Simulation summary

| crystal | symmetry | theory | logarithmic derivative of the magnetic moment with respect to volume | bulk modulus (K) [GPa] |
|---|---|---|---|---|
| Y4ScMg | P4/mmm | r2SCAN meta-GGA | 0.36 | 42.0 |